CS14 (space group R-3m), pressure: 3 GPa
functional: HSE06+D3
volumetric change: -20.46 %

FeCr3Mo2 (space group R-3m), pressure: 4 GPa
functional: DFT (r2SCAN)
volumetric change: -1.371 %